Calculated properties

Task: estimate the r²SCAN+rVV10 result for Rb3IrO2 (Pnnm).
Answer: electron effective mass along b 4.2 m_e, electron effective mass me* along the c direction 35 m_e and me*[100] 38 m_e

Task: estimate the r2SCAN meta-GGA result for tetragonal Ta2Fe (I4/mmm).
Answer: L* 81, redness (a*) 3, colour coordinate b* 1 and C* value in CIELAB color space 3

Task: estimate the r2SCAN meta-GGA result for hexagonal SrPd4Al6 (P-6m2).
Answer: λ_dip (reflectance) 410 nm and reflectivity at the dip 39 %

Task: estimate the r2SCAN meta-GGA result for tetragonal La2NiPdC (P4/mmm).
Answer: shear modulus 37.1 GPa, elastic modulus 98.8 GPa, ν 0.33, ρ 7.36 g/cm^3, hydrostatic bulk modulus 96.4 GPa and elastic anisotropy index Aᵁ 2.2